DFT results

r2SCAN meta-GGA predicts that HfZr2SiO8 [C2/m] has a mean distance from the Zr site to its 6 nearest neighbours of 2.091 Å.

GGA-PBEsol gives N7Nb5TaZr [No. 8] a mean distance from the Zr site to its 6 nearest neighbours of 2.228 Å.

PBE+D3(BJ) gives S2Se4Zr3 [No. 12] a mean distance from the Zr site to its 6 nearest neighbours of 2.642 Å.

GGA-PBE gives Mo3N4Zr [No. 10] a mean distance from the Zr site to its 6 nearest neighbours of 2.261 Å.

r2SCAN meta-GGA predicts that CN2Zr3 [No. 12] has a mean distance from the Zr site to its 6 nearest neighbours of 2.316 Å.

r2SCAN meta-GGA predicts that C2N3Zr5 [No. 12] has a mean distance from the Zr site to its 6 nearest neighbours of 2.320 Å.

PBE+D3(BJ) predicts that S3Se3Te2Zr4 [No. 6] has a mean distance from the Zr site to its 6 nearest neighbours of 2.708 Å.

GGA-PBEsol gives ZrSi3O8 [C2/m] a mean distance from the Zr site to its 6 nearest neighbours of 2.048 Å.

PBE+D3(BJ) predicts that PtS2Se2Zr [No. 6] has a mean distance from the Zr site to its 6 nearest neighbours of 2.616 Å.

GGA-PBE predicts that CN2Ta2Zr [No. 8] has a mean distance from the Zr site to its 6 nearest neighbours of 2.281 Å.

r2SCAN meta-GGA gives O8Ti2VZr [No. 8] a mean distance from the Zr site to its 6 nearest neighbours of 2.081 Å.

GGA-PBEsol predicts that Ge4O8WZr [No. 10] has a mean distance from the Zr site to its 6 nearest neighbours of 2.105 Å.